DFT (PBEsol) run on Dy-Cu-Au compound DyCuAu (space group I4mm) finished: resistivity of a square wire of width 8 nm at 300 K = 28.3 micro-ohm cm
DFT (PBEsol) run on Ba2C12HF (space group P-6m2) finished: resistivity of a square wire of width 8 nm at 300 K = 13.8 micro-ohm cm
DFT (PBEsol) run on hexagonal MoP finished: resistivity of a square wire of width 8 nm at 300 K = 16.4 micro-ohm cm
DFT (PBEsol) run on scandium tin nitride (Sc2SnN) (space group P6_3/mmc) finished: resistivity of a square wire of width 8 nm at 300 K = 21.9 micro-ohm cm